Computed values

DFT (PBEsol) gives a (100) slab of RuCoNi (C2/m, #12) (10.5 Å film) a mean density of states in a window of roughly ±0.2 eV centred on EF of 1.406 states/eV per atom, a spin polarisation in the vicinity of the Fermi level of -3.90 % and a highest spin magnetic moment among all atomic sites of 1.226 Bohr magnetons.
HISS gives a (010) slab of Pd4Ni2Ge2Si (Amm2, #38) (21.7 Å film) a mean density of states in a window of roughly ±0.2 eV centred on EF of 0.184 states/eV per atom.